First-principles data

- triclinic BaSiTe3 (P-1), (100) surface, slab thickness = 22.6 Å: DFT (r2SCAN) ionization potential 4.82 eV
- rhombohedral Al4InN2P3 (R3m), (11-20) surface, slab thickness = 5.5 Å: HSE12s+SOC ionization potential 5.77 eV
- cubic OsCs2Cl6 (Fm-3m), (110) surface, slab thickness = 10.8 Å: TASK ionization potential 5.37 eV
- rhombohedral CrRbSe2 (R3m), (11-20) surface, slab thickness = 5.7 Å: DFT (r2SCAN) (remark: doubtful: the cell's symmetry or starting geometry may have kept it from a lower structure) ionization potential 3.37 eV
- SnO2, two-dimensional (2D) nanosheet: DFT-PBEsol ionization potential 8.41 eV
- orthorhombic PbBrI (Pnma), (001) surface, slab thickness = 10.6 Å: hybrid DFT (HSE06) ionization potential 7.02 eV
- scheelite-type TcCsO4, (001) surface, slab thickness = 13.9 Å: DFT (LDA) ionization potential 7.60 eV
- orthorhombic Ag2GeSTe2 (Cmc2_1), (010) surface, slab thickness = 3.6 Å: DFT (r2SCAN) ionization potential 5.37 eV
- rhombohedral NiGeO3 (R-3), (0001) surface, slab thickness = 4.5 Å: LDA+U+SOC ionization potential 6.28 eV
- GaAl4Sb5 (I-4m2), (100) surface, 8.7 Å film: hybrid DFT (HSE06) ionization potential 5.21 eV
- orthorhombic MgSi2O5 (Cmcm), (001) surface, slab thickness = 14.4 Å: r²SCAN+D3(BJ)-ATM ionization potential 7.60 eV
- orthorhombic NbRbS3 (Cmc2_1), (010) surface, slab thickness = 12.1 Å: GAM ionization potential 4.55 eV